Relaxed structures from a DFT study of these cases:
- an O vacancy with 2 N in place of 2 O beside it near the interface of orthorhombic HfO2(100) on amorphous SiO2
- an O vacancy near the interface of orthorhombic HfO2(100) on amorphous SiO2

They can include metastable forms and reference structures, such as a clean host or a free molecule. Learned potentials proposed many of the starting structures, and made any amorphous part.

A periodic cell (Hf50N2O171Si37, charge +4), relaxed in r2SCAN:
260
Lattice="11.2608 0 0 0.0512 11.2991 0 0 0 25.829" pbc="T T T"
O 11.11 10.23 0.015
O 6.656 1.075 0.118
O 2.809 6.01 0.154
O 4.876 7.648 0.208
O 9.219 1.888 0.289
O 0.263 6.736 0.323
O 7.179 8.826 0.273
O 4.795 4.109 0.425
O 2.399 10.903 0.379
Hf 2.384 1.82 0.898
Hf 9.032 4.092 0.906
Hf 1.033 4.919 0.855
Hf 3.493 9.268 1.031
Hf 11.205 8.568 1.141
Hf 4.571 5.864 1.226
Hf 6.758 10.683 1.209
Hf 5.85 2.766 1.323
Hf 10.393 0.595 1.392
Hf 8.152 7.369 1.381
O 8.711 10.672 1.746
O 4.193 1.568 1.78
O 10.826 3.677 1.817
O 6.499 6.164 1.866
O 1.801 8.407 1.887
O 0.912 1.079 2.437
O 7.644 3.31 2.403
O 1.995 3.387 2.414
O 5.312 10.05 2.41
O 9.862 7.889 2.535
O 8.82 5.573 2.571
O 6.45 1.005 2.703
O 3.236 5.567 2.662
O 4.113 7.896 2.655
O 10.97 10.172 2.656
O 0.701 6.088 2.958
O 7.452 8.572 3.032
O 2.993 10.66 3.035
O 9.739 1.597 3.107
O 5.274 3.927 3.058
Hf 0.24 2.824 3.55
Hf 4.572 0.496 3.561
Hf 6.99 5.078 3.593
Hf 2.365 7.277 3.56
Hf 9.196 9.648 3.655
Hf 5.593 8.544 3.939
Hf 1.233 10.821 3.935
Hf 7.896 1.798 3.96
Hf 3.392 4.035 3.959
Hf 10.233 6.267 3.962
O 3.445 1.93 4.466
O 10.271 4.201 4.506
O 5.773 6.475 4.494
O 1.23 8.73 4.518
O 8.032 11.037 4.528
O 0.483 1.27 5.011
O 7.251 3.543 5.043
O 9.501 8.065 5.038
O 5.01 10.306 5.038
O 2.709 5.79 5.1
O 1.633 3.526 5.2
O 8.394 5.799 5.21
O 10.627 10.327 5.231
O 6.108 1.286 5.287
O 3.914 8.032 5.301
O 4.62 4.228 5.722
O 0.12 6.494 5.738
O 6.883 8.781 5.725
O 2.411 11.014 5.741
O 9.09 2.004 5.754
Hf 2.268 1.773 6.206
Hf 9.057 4.056 6.211
Hf 4.543 6.28 6.219
Hf 11.285 8.588 6.2
Hf 6.802 10.842 6.22
Hf 10.294 0.61 6.537
Hf 8.064 7.388 6.54
Hf 5.842 2.863 6.583
Hf 1.328 5.1 6.576
Hf 3.617 9.628 6.589
O 6.368 6.216 7.147
O 4.08 1.763 7.203
O 10.858 3.951 7.161
O 1.857 8.516 7.161
O 8.606 10.773 7.165
O 0.787 1.13 7.584
O 9.815 7.931 7.639
O 7.606 3.427 7.701
O 3.103 5.629 7.665
O 5.385 10.199 7.694
O 8.756 5.657 7.844
O 10.968 10.146 7.801
O 6.478 1.167 7.92
O 1.945 3.36 7.889
O 4.211 7.957 7.968
O 9.711 1.724 8.421
O 5.258 3.961 8.4
O 0.722 6.244 8.363
O 7.468 8.504 8.403
O 3.04 10.787 8.366
Hf 6.961 5.173 8.838
Hf 2.387 7.402 8.796
Hf 9.145 9.701 8.825
Hf 4.699 0.647 8.861
Hf 0.126 2.884 8.863
Hf 1.168 10.849 9.059
Hf 3.425 3.99 9.178
Hf 10.13 6.424 9.162
Hf 7.88 1.903 9.276
Hf 5.668 8.683 9.277
O 5.738 6.578 9.754
O 1.267 8.769 9.788
O 3.515 1.959 9.929
O 10.357 4.402 9.874
O 8.111 11.17 9.902
O 0.573 1.272 10.115
O 2.741 5.786 10.205
O 9.57 8.129 10.251
O 10.614 10.386 10.34
O 5.003 10.452 10.332
O 7.301 3.696 10.393
O 8.345 5.963 10.431
O 6.16 1.454 10.594
O 1.618 3.54 10.563
O 3.931 8.147 10.753
O 4.625 4.228 11.003
O 2.193 10.954 10.967
O 9.176 2.221 11.107
O 0.168 6.628 11.146
O 6.892 8.914 11.066
Hf 4.51 6.233 11.285
Hf 2.18 1.623 11.422
Hf 11.246 8.707 11.389
Hf 9.046 4.266 11.464
Hf 6.807 10.956 11.635
Hf 10.064 0.508 11.683
Hf 1.355 5.191 11.689
Hf 8.041 7.492 11.928
Hf 3.59 9.851 11.858
Hf 5.991 2.993 12.047
O 6.11 6.28 12.45
O 0.369 1.595 12.625
O 10.933 4.176 12.591
N 1.863 8.816 12.646
O 8.516 11.109 12.551
O 3.467 0.736 12.84
O 9.682 8.274 12.803
O 2.854 6.132 12.853
O 8.752 5.744 12.966
O 10.967 10.307 12.956
O 6.094 1.206 13.083
O 5.238 10.248 13.101
O 7.649 3.624 13.191
O 1.95 3.485 13.264
Si 0.352 2.977 13.446
O 4.547 3.289 13.438
N 2.425 9.215 13.677
Si 4.822 0.433 13.754
O 7.212 8.024 13.756
Si 6.168 6.868 14.015
Si 10.137 9.315 13.983
Si 8.058 4.899 14.201
Si 3.265 3.486 14.355
O 4.644 7.188 14.446
Si 3.259 6.354 14.464
O 0.064 8.507 14.745
O 6.723 5.588 14.831
O 11.052 2.77 14.879
O 3.277 4.901 15.109
O 9.056 9.658 15.107
Si 1.569 8.646 15.221
O 2.209 7.19 15.325
O 4.672 0.612 15.352
O 2.826 2.333 15.383
O 9.095 4.849 15.416
O 0.359 0.344 15.917
Si 11.015 1.817 16.198
Si 4.041 1.786 16.341
O 5.001 3.1 16.441
O 9.441 7.351 16.384
O 9.459 1.61 16.541
O 1.71 9.534 16.531
Si 9.105 8.938 16.599
Si 9.472 5.767 16.741
Si 0.507 10.509 17.097
O 7.434 3.099 17.199
O 10.878 5.128 17.224
O 0.55 2.656 17.313
O 10.387 9.673 17.301
O 7.692 9.138 17.376
Si 5.971 3.57 17.673
O 3.589 1.366 17.826
Si 8.62 2.199 17.799
O 8.506 5.53 17.976
O 5.991 5.142 18.085
Si 11.059 3.811 18.182
O 0.915 11.266 18.447
O 7.971 0.974 18.607
O 9.656 3.121 18.649
O 5.501 2.708 18.947
Si 7.252 5.787 18.936
Si 6.997 8.895 18.864
O 5.386 9.024 19.136
O 7.262 7.357 19.228
Si 4.194 1.828 19.3
O 0.695 4.199 19.43
O 1.227 6.833 19.664
O 7.73 9.942 19.848
Si 8.384 0.091 19.899
Si 0.299 10.891 19.913
O 10.018 11.249 19.908
O 0.481 9.306 19.992
O 4.662 0.515 20.082
O 3.245 2.658 20.331
O 7.429 5.037 20.345
Si 1.15 5.386 20.397
O 3.013 8.704 20.363
Si 1.486 8.186 20.528
Si 4.619 8.755 20.567
O 2.627 5.108 20.954
O 0.958 0.406 21.09
O 5.073 4.306 21.13
O 7.984 0.9 21.209
O 5.122 7.398 21.3
Si 3.561 3.885 21.386
Si 6.563 4.598 21.639
Si 4.662 0.158 21.67
O 0.14 5.48 21.661
O 5.022 9.884 21.662
O 1.015 7.917 22.062
O 7.221 3.259 22.232
O 3.24 0.43 22.331
Si 7.222 1.662 22.371
Si 1.667 0.639 22.504
O 5.73 1.056 22.483
O 6.448 5.746 22.784
Si 0.387 6.606 22.797
Si 5.411 6.991 22.841
O 3.395 3.634 22.989
O 1.375 2.116 23.106
O 4.033 6.673 23.627
O 10.285 6.765 23.645
O 1.21 10.864 23.625
O 8.06 1.38 23.739
O 6.125 8.189 23.707
O 1.535 6.193 23.851
Si 2.508 2.818 24.063
Si 2.759 6.937 24.613
O 3.298 1.714 24.931
O 2.577 8.463 25.142
Si 7.862 1.907 25.217
Si 10.077 6.42 25.218
Si 5.821 8.665 25.195
Si 1.106 11.058 25.201
O 1.85 3.553 25.428
O 10.575 4.754 25.453
O 7.368 3.407 25.595
O 5.149 10.091 25.598
O 0.553 1.228 25.74
O 8.543 5.873 25.797
O 9.584 7.972 25.821

A periodic cell (Hf50N2O171Si37, charge +5, net moment 1 μB), relaxed in r2SCAN:
260
Lattice="11.2608 0 0 0.0512 11.2991 0 0 0 25.829" pbc="T T T"
O 11.124 10.239 0.001
O 6.672 1.077 0.093
O 2.826 6.013 0.172
O 4.907 7.637 0.192
O 7.199 8.833 0.235
O 9.236 1.896 0.267
O 0.273 6.739 0.309
O 4.819 4.123 0.399
O 2.42 10.905 0.364
Hf 1.045 4.919 0.822
Hf 2.399 1.834 0.875
Hf 9.039 4.098 0.884
Hf 3.512 9.257 0.987
Hf 11.21 8.574 1.124
Hf 4.59 5.862 1.232
Hf 6.765 10.682 1.182
Hf 5.864 2.772 1.294
Hf 10.403 0.606 1.375
Hf 8.162 7.383 1.357
O 8.72 10.688 1.723
O 4.201 1.59 1.763
O 10.832 3.696 1.801
O 6.514 6.186 1.861
O 1.812 8.422 1.857
O 0.918 1.1 2.422
O 7.646 3.327 2.381
O 2.003 3.409 2.388
O 5.304 10.072 2.376
O 9.861 7.906 2.51
O 8.827 5.585 2.559
O 4.122 7.911 2.63
O 10.978 10.185 2.639
O 6.457 1.018 2.681
O 3.247 5.59 2.669
O 0.706 6.113 2.949
O 5.275 3.958 3.032
O 7.447 8.606 2.996
O 2.993 10.685 3.038
O 9.743 1.615 3.089
Hf 4.571 0.519 3.537
Hf 0.243 2.845 3.528
Hf 2.369 7.301 3.537
Hf 6.993 5.097 3.578
Hf 9.196 9.67 3.628
Hf 7.897 1.816 3.935
Hf 3.393 4.056 3.949
Hf 10.238 6.282 3.941
Hf 5.593 8.57 3.911
Hf 1.234 10.842 3.917
O 3.441 1.953 4.452
O 10.272 4.216 4.5
O 5.784 6.502 4.495
O 1.235 8.751 4.505
O 8.033 11.061 4.507
O 0.481 1.295 4.997
O 7.249 3.562 5.029
O 9.499 8.08 5.001
O 5.011 10.328 5.012
O 2.706 5.818 5.101
O 1.627 3.555 5.189
O 8.392 5.813 5.204
O 10.621 10.348 5.213
O 6.103 1.313 5.268
O 3.907 8.061 5.276
O 9.088 2.029 5.742
O 4.62 4.258 5.713
O 0.116 6.514 5.728
O 6.886 8.81 5.701
O 2.402 11.041 5.739
Hf 2.257 1.8 6.186
Hf 9.054 4.073 6.196
Hf 4.532 6.312 6.2
Hf 11.28 8.605 6.175
Hf 6.797 10.869 6.19
Hf 10.293 0.633 6.51
Hf 8.053 7.407 6.506
Hf 5.841 2.89 6.564
Hf 1.325 5.13 6.568
Hf 3.609 9.653 6.562
O 8.602 10.813 7.141
O 4.073 1.794 7.181
O 10.841 4.006 7.178
O 6.343 6.259 7.168
O 1.849 8.546 7.169
O 0.774 1.159 7.573
O 9.79 7.954 7.58
O 7.59 3.464 7.7
O 3.096 5.656 7.676
O 5.371 10.228 7.656
O 10.975 10.161 7.775
O 6.481 1.192 7.904
O 1.93 3.385 7.875
O 8.724 5.682 7.851
O 4.217 7.967 7.933
O 9.697 1.768 8.417
O 5.243 3.982 8.405
O 0.71 6.29 8.369
O 7.459 8.543 8.386
O 3.034 10.802 8.373
Hf 4.691 0.688 8.823
Hf 6.932 5.209 8.842
Hf 2.392 7.435 8.79
Hf 9.147 9.731 8.778
Hf 0.115 2.911 8.858
Hf 1.155 10.879 9.041
Hf 10.109 6.432 9.128
Hf 3.402 4.007 9.169
Hf 5.664 8.697 9.226
Hf 7.865 1.956 9.261
O 5.733 6.602 9.826
O 1.287 8.792 9.843
O 3.478 1.967 9.905
O 10.361 4.441 9.923
O 8.149 11.223 9.919
O 0.554 1.291 10.096
O 9.626 8.161 10.13
O 2.673 5.799 10.22
O 10.597 10.416 10.285
O 5.033 10.475 10.265
O 7.282 3.75 10.414
O 8.318 6.019 10.472
O 6.14 1.494 10.566
O 1.58 3.55 10.552
O 3.869 8.154 10.668
O 4.576 4.25 11.002
O 2.131 10.957 11.003
O 9.14 2.271 11.113
O 6.857 8.95 11.06
O 0.111 6.662 11.21
Hf 4.414 6.249 11.287
Hf 11.162 8.717 11.317
Hf 2.157 1.66 11.416
Hf 9.024 4.319 11.489
Hf 10.015 0.535 11.62
Hf 6.82 11.006 11.6
Hf 1.277 5.197 11.688
Hf 3.615 9.899 11.713
Hf 5.974 3.03 12.041
Hf 7.809 7.477 12.014
O 0.305 1.584 12.599
O 5.906 6.273 12.584
O 8.516 11.122 12.576
O 10.899 4.177 12.684
O 9.449 8.392 12.674
O 3.514 0.857 12.781
O 2.696 6.169 12.908
O 10.965 10.282 12.873
O 8.677 5.805 13.009
O 5.233 10.295 13.007
O 6.132 1.241 13.054
O 1.955 3.398 13.217
O 7.626 3.669 13.231
Si 0.347 2.937 13.459
O 4.571 3.346 13.456
N 2.685 9.563 13.611
Si 4.84 0.473 13.694
O 7.002 7.999 13.864
Si 10.075 9.316 13.852
Si 7.995 4.952 14.235
Si 5.953 6.837 14.162
Si 3.254 3.45 14.334
O 0.041 8.372 14.383
Si 2.999 6.321 14.553
O 4.419 7.123 14.645
N 2.567 9.636 14.729
O 11.196 2.67 14.938
O 6.657 5.581 14.921
O 3.15 4.838 15.117
O 9.094 9.527 15.111
O 4.754 0.614 15.303
O 2.88 2.284 15.375
O 9.122 4.995 15.402
O 1.75 6.867 15.432
Si 0.559 7.865 15.806
O 0.422 0.161 15.991
Si 11.136 1.68 16.226
Si 4.127 1.773 16.308
O 5.085 3.097 16.399
O 10.18 7.378 16.439
O 9.562 1.534 16.541
Si 9.093 8.962 16.634
Si 9.68 5.712 16.746
O 1.048 8.964 16.852
O 7.552 3.109 17.123
O 11.024 4.963 17.169
Si 0.357 10.391 17.228
O 7.666 8.723 17.303
O 0.654 2.489 17.381
O 10.06 9.91 17.469
Si 6.077 3.563 17.611
O 3.705 1.35 17.801
Si 8.693 2.168 17.756
O 8.67 5.81 17.945
O 6.17 5.138 18.009
Si 11.176 3.678 18.2
O 0.903 11.155 18.513
O 8.002 0.981 18.572
O 9.711 3.11 18.613
O 5.61 2.724 18.898
Si 7.373 5.764 18.936
Si 6.976 8.761 18.864
O 5.376 8.934 19.102
Si 4.305 1.837 19.269
O 0.762 4.146 19.444
O 7.257 7.286 19.407
O 1.206 6.801 19.653
O 7.765 9.906 19.654
Si 8.369 0.067 19.857
Si 0.268 10.85 19.994
O 10.001 11.267 19.974
O 4.785 0.544 20.076
O 0.4 9.257 20.085
O 3.333 2.67 20.274
O 7.56 4.906 20.279
O 2.984 8.705 20.302
Si 1.191 5.354 20.404
Si 1.476 8.152 20.531
Si 4.588 8.718 20.544
O 2.683 5.109 20.927
O 0.945 0.406 21.113
O 5.137 4.332 21.061
O 7.871 0.796 21.175
Si 3.632 3.888 21.346
O 5.053 7.366 21.299
Si 6.635 4.564 21.582
O 5.028 9.862 21.603
Si 4.692 0.142 21.653
O 0.187 5.425 21.669
O 1.094 7.848 22.075
O 7.226 3.204 22.196
O 3.251 0.411 22.263
Si 7.21 1.61 22.37
Si 1.694 0.643 22.506
O 5.721 1.012 22.544
O 6.527 5.75 22.688
Si 0.433 6.552 22.809
Si 5.434 6.948 22.818
O 3.468 3.613 22.944
O 1.423 2.129 23.087
O 4.088 6.581 23.643
O 10.321 6.749 23.626
O 1.244 10.867 23.622
O 8.091 1.358 23.716
O 6.132 8.162 23.674
O 1.576 6.133 23.865
Si 2.563 2.828 24.037
Si 2.804 6.9 24.606
O 3.334 1.718 24.914
O 2.625 8.439 25.095
Si 7.882 1.903 25.191
Si 10.091 6.423 25.202
Si 5.84 8.653 25.163
Si 1.123 11.065 25.195
O 1.888 3.563 25.395
O 10.585 4.755 25.43
O 7.385 3.405 25.561
O 5.164 10.08 25.56
O 0.573 1.238 25.724
O 8.555 5.88 25.78
O 9.599 7.977 25.791

A periodic cell (Hf50N2O171Si37, charge +6), relaxed in HSE06:
260
Lattice="11.2608 0 0 0.0512 11.2991 0 0 0 25.829" pbc="T T T"
O 6.677 1.053 0.092
O 2.811 5.991 0.142
O 4.889 7.633 0.207
O 7.183 8.822 0.231
O 9.232 1.883 0.259
O 0.252 6.72 0.286
O 4.822 4.101 0.378
O 2.402 10.889 0.354
Hf 1.028 4.9 0.784
Hf 2.387 1.804 0.855
Hf 9.032 4.077 0.861
Hf 3.494 9.243 0.99
Hf 11.188 8.551 1.099
Hf 4.577 5.833 1.199
Hf 6.752 10.661 1.184
Hf 5.859 2.749 1.275
Hf 8.142 7.363 1.34
Hf 10.395 0.582 1.358
O 8.709 10.676 1.721
O 4.189 1.585 1.761
O 10.821 3.7 1.792
O 1.788 8.406 1.842
O 6.492 6.173 1.852
O 0.896 1.086 2.413
O 7.632 3.315 2.369
O 1.986 3.385 2.375
O 5.296 10.061 2.393
O 9.837 7.894 2.493
O 3.227 5.574 2.631
O 8.803 5.574 2.55
O 10.967 10.166 2.627
O 6.442 1.01 2.674
O 4.086 7.918 2.671
O 0.679 6.106 2.923
O 5.263 3.953 3.006
O 7.429 8.598 2.986
O 2.979 10.685 3.021
O 9.736 1.609 3.075
Hf 4.557 0.501 3.522
Hf 0.224 2.828 3.505
Hf 6.979 5.076 3.548
Hf 2.319 7.268 3.501
Hf 9.176 9.657 3.604
Hf 7.891 1.803 3.919
Hf 3.376 4.029 3.902
Hf 10.213 6.271 3.921
Hf 5.576 8.561 3.923
Hf 1.225 10.827 3.904
O 3.438 1.94 4.45
O 10.271 4.215 4.497
O 5.795 6.489 4.492
O 1.25 8.746 4.499
O 8.033 11.06 4.5
O 0.485 1.283 4.993
O 7.25 3.554 5.02
O 9.495 8.068 4.983
O 5.001 10.328 5.027
O 2.711 5.799 5.063
O 1.623 3.541 5.173
O 8.385 5.806 5.203
O 10.614 10.342 5.198
O 6.111 1.31 5.269
O 3.969 8.046 5.383
O 9.089 2.03 5.731
O 4.62 4.229 5.677
O 0.125 6.518 5.694
O 6.902 8.825 5.686
O 2.405 11.034 5.739
Hf 11.266 8.602 6.142
Hf 2.258 1.784 6.168
Hf 9.048 4.062 6.176
Hf 4.541 6.242 6.155
Hf 6.796 10.862 6.172
Hf 10.3 0.633 6.492
Hf 1.314 5.117 6.526
Hf 8.046 7.407 6.484
Hf 5.849 2.881 6.551
Hf 3.609 9.655 6.599
O 8.601 10.843 7.136
O 4.074 1.821 7.188
O 10.829 4.015 7.175
O 6.3 6.33 7.206
O 1.821 8.571 7.162
O 0.768 1.175 7.578
O 3.074 5.692 7.648
O 9.774 7.968 7.557
O 7.573 3.494 7.703
O 5.383 10.254 7.682
O 8.679 5.704 7.847
O 10.982 10.176 7.762
O 6.476 1.226 7.91
O 1.929 3.407 7.867
O 4.128 8.092 8.152
O 0.661 6.274 8.329
O 9.699 1.787 8.414
O 5.227 4.036 8.387
O 7.457 8.578 8.374
O 3.033 10.859 8.374
Hf 2.298 7.426 8.75
Hf 9.156 9.756 8.745
Hf 4.682 0.72 8.805
Hf 0.118 2.918 8.836
Hf 6.895 5.24 8.844
Hf 1.163 10.883 9.047
Hf 10.071 6.426 9.105
Hf 3.393 4.038 9.164
Hf 7.868 1.983 9.252
Hf 5.71 8.729 9.254
O 3.495 1.991 9.925
O 10.37 4.458 9.93
O 5.718 6.673 9.893
O 1.307 8.805 9.875
O 8.169 11.25 9.928
O 0.582 1.298 10.105
O 9.612 8.175 10.082
O 2.685 5.845 10.218
O 10.599 10.432 10.256
O 5.019 10.513 10.31
O 7.288 3.777 10.409
O 1.592 3.566 10.535
O 8.312 6.035 10.477
O 6.166 1.519 10.576
O 4.564 4.262 10.996
O 2.172 10.963 11.044
O 9.149 2.288 11.104
O 3.858 8.21 11.117
O 6.883 9.005 11.078
O 0.101 6.676 11.18
Hf 4.391 6.268 11.342
Hf 11.099 8.711 11.269
Hf 2.166 1.679 11.416
Hf 9.026 4.335 11.493
Hf 10.045 0.56 11.597
Hf 6.901 11.057 11.614
Hf 1.248 5.203 11.659
Hf 3.752 10.04 11.779
Hf 5.982 3.08 12.018
Hf 7.757 7.466 12.026
O 0.307 1.581 12.6
O 5.921 6.167 12.606
O 9.412 8.397 12.648
O 8.572 11.157 12.598
O 10.916 4.178 12.68
O 3.556 0.812 12.813
O 10.985 10.241 12.831
O 2.637 6.133 12.923
O 6.199 1.308 13.049
O 8.691 5.83 13.018
O 5.316 10.369 13.077
O 1.966 3.345 13.199
O 7.647 3.698 13.217
Si 0.351 2.933 13.456
O 4.56 3.308 13.452
Si 4.929 0.568 13.728
O 6.924 7.981 13.843
Si 10.08 9.296 13.821
N 2.877 9.635 14.102
Si 8.016 4.964 14.239
Si 5.934 6.779 14.167
Si 3.246 3.414 14.331
O 0.053 8.343 14.332
Si 2.961 6.271 14.558
O 4.392 7.056 14.625
O 11.2 2.684 14.931
O 6.682 5.575 14.948
O 3.1 4.793 15.117
O 9.109 9.495 15.089
N 3.004 9.82 15.167
O 4.839 0.684 15.33
O 2.899 2.25 15.377
O 9.139 5 15.405
O 1.741 6.869 15.432
Si 0.519 7.842 15.781
O 0.408 0.181 15.966
Si 11.122 1.695 16.218
Si 4.153 1.813 16.338
O 5.066 3.158 16.431
O 10.19 7.371 16.425
O 9.551 1.555 16.52
Si 9.089 8.965 16.622
O 1.056 9.003 16.733
Si 9.687 5.7 16.759
O 7.539 3.107 17.128
O 11.034 4.962 17.177
Si 0.353 10.403 17.194
O 7.671 8.727 17.296
O 0.646 2.49 17.372
O 10.071 9.9 17.442
Si 6.082 3.584 17.64
Si 8.69 2.173 17.749
O 3.724 1.357 17.81
O 6.19 5.152 18.042
O 8.682 5.811 17.955
Si 11.178 3.673 18.203
O 0.903 11.15 18.48
O 8.03 0.974 18.564
O 9.708 3.115 18.598
O 5.618 2.726 18.91
Si 6.986 8.764 18.867
Si 7.396 5.774 18.964
O 5.384 8.907 19.094
Si 4.317 1.838 19.283
O 0.764 4.122 19.449
O 7.3 7.301 19.413
O 1.213 6.769 19.636
O 7.758 9.921 19.645
Si 8.389 0.067 19.854
O 0.426 9.23 20.009
Si 0.284 10.822 19.967
O 10.017 11.231 19.967
O 4.785 0.536 20.073
O 3.345 2.667 20.28
O 7.565 4.922 20.308
O 2.991 8.659 20.291
Si 1.193 5.334 20.403
Si 1.477 8.125 20.502
Si 4.591 8.692 20.535
O 2.682 5.094 20.928
O 0.975 0.352 21.092
O 5.14 4.326 21.084
O 7.909 0.817 21.163
O 5.068 7.353 21.299
Si 3.634 3.881 21.353
Si 4.698 0.123 21.645
Si 6.636 4.561 21.604
O 5.019 9.844 21.584
O 0.182 5.416 21.658
O 1.051 7.85 22.038
O 7.224 3.196 22.206
O 3.264 0.396 22.269
Si 7.223 1.601 22.361
Si 1.703 0.61 22.492
O 5.744 0.98 22.522
O 6.522 5.744 22.711
Si 0.411 6.555 22.785
Si 5.431 6.943 22.822
O 3.449 3.596 22.943
O 1.417 2.093 23.069
O 4.082 6.586 23.642
O 10.3 6.734 23.609
O 1.244 10.841 23.61
O 8.093 1.339 23.71
O 6.115 8.16 23.682
O 1.56 6.161 23.84
Si 2.547 2.799 24.021
Si 2.792 6.901 24.592
O 3.319 1.699 24.905
O 2.62 8.43 25.1
Si 7.88 1.879 25.182
Si 10.073 6.405 25.182
Si 5.819 8.644 25.167
Si 1.113 11.044 25.178
O 1.868 3.533 25.377
O 10.567 4.739 25.409
O 7.379 3.377 25.554
O 5.15 10.067 25.58
O 0.561 1.212 25.712
O 8.546 5.861 25.775
O 9.578 7.955 25.777
O 11.114 10.223 25.817
